DFT results

Task: estimate the HSE06 hybrid DFT result for an O vacancy with added H and F near the interface of SiO2 on the polar faces of 4H-SiC (0.9 Å into the amorphous SiO2 from interface 1, the Si face, (0001), of 4H-SiC against SiO2) (remark: one site in one model; a metastable level; its depth differs with its charge; this method missed its lab check).
Answer: trap energy E_T − E_V for the +1/0 transition, with E_V of 4H-SiC 0.18 eV